DFT results

With HSE06 (partly with r²SCAN force constants) + T-matrix and Boltzmann transport, we obtain for the Ti(C) defect in beta-silicon carbide (q = +1, S = 1/2, Ti displaced into an interstitial-vacancy-like configuration, defect density 1e20 cm⁻³, without electron-phonon scattering) (remark: the same calculation in r2SCAN missed its lab check on dopants that give free carriers; the defect's scattering is probably a little low; leaves out scattering by the defect's spin or reorientation; may not be converged in the phonon mesh; from a small supercell, whose images affect the defect strongly) a LTC at 300 K with the defect modelled solely by changes in interatomic force constants of 220 W/m·K.